DFT results

Crystal & Symmetry & System & Method & Remark & Defect formation enthalpy ΔH$_f$ [eV] \\
\hline
tetragonal intermetallic Fe$_5$GaAl$_2$ & #139 & neutral aluminum-on-gallium antisite defect, 32-site supercell, all Δμ = 0 relative to the elemental phases & r2SCAN & doubtful: it relaxed to a cell whose proportions differ from the given one's by over 8% & -0.33 \\
rhombohedral strontium silver selenide (SrAg$_3$Se$_3$) & #148 & neutral boron interstitial, 28-site supercell, all Δμ = 0 relative to the elemental phases & r²SCAN+SOC & doubtful: it includes the strain energy of another functional's geometry & -0.39 \\
monoclinic GeNi$_5$PtSi$_5$ & #6 & neutral boron interstitial, 24-site supercell, all Δμ = 0 relative to the elemental phases & r²SCAN+rVV10 & - & 2.45 \\
Zr3Ni4Sb2As2 & Fmm2 & neutral Li interstitial, 33-atom cell, from the pure elements & r2SCAN & - & -1.11 \\
Sc6NiGa2 & P-62m & neutral Sc vacancy (13-fold site), 27-atom cell, from the pure elements & PET-OMat-S (machine-learned potential) & - & 1.89 \\
MgPd9Cu2 & P4/mmm & neutral Cu vacancy, 48-atom cell, from the pure elements & PET-MAD-S 1.6 (machine-learned potential) & - & 1.57 \\
HfZr3P4 & P3m1 & neutral P vacancy (site 4 of 4), 32-atom cell, from the pure elements & AM05 & doubtful: it includes the strain energy of another functional's geometry & 4.13 \\
TaFe4In & F-43m & neutral N interstitial, 24-atom cell, from the pure elements & PET-OMat-S (machine-learned potential) & - & 0.41 \\
Pb6SeTe5 & Pmmm & neutral Pb vacancy (site 1 of 4), 24-atom cell, from the pure elements & LDA & doubtful: it includes the strain energy of another functional's geometry & 2.47 \\
cubic intermetallic MoCo$_2$Al & #225 & neutral cobalt-on-molybdenum antisite defect, 32-site supercell, all Δμ = 0 relative to the elemental phases & HSE06 & doubtful: it includes the strain energy of another functional's geometry & -0.41 \\
monoclinic tin molybdenum selenide (SnMoSe$_4$) & #8 & neutral vacant selenium site (next to 2 Mo and 1 Sn), 36-site supercell, all Δμ = 0 relative to the elemental phases & r2SCAN & doubtful: it includes the strain energy of another functional's geometry & 1.26 \\
tetragonal intermetallic CrPdAu$_2$ & #123 & neutral vacant palladium site, 32-site supercell, all Δμ = 0 relative to the elemental phases & r2SCAN & doubtful: it includes the strain energy of another functional's geometry & 1.16 \\
trigonal Hf$_2$S$_2$Se$_4$Ta & #156 & neutral vacant sulfur site (next to 3 Ta), 36-site supercell, all Δμ = 0 relative to the elemental phases & rVV10 & - & 2.79 \\
cubic intermetallic TaIr$_7$ & #225 & neutral carbon interstitial, 32-atom supercell, Ta-rich conditions & HSE06 & doubtful: it includes the strain energy of another functional's geometry & 1.88 \\
CaIr2SiGe & P4/nmm & neutral Ca vacancy, 30-atom cell, from the pure elements & PBEsol & - & 3.54 \\
trigonal AlBGaP$_3$ & #156 & neutral vacant phosphorus site (site 1 of 6), 48-site supercell, all Δμ = 0 relative to the elemental phases & HSE06 & doubtful: it includes the strain energy of another functional's geometry & 3.69 \\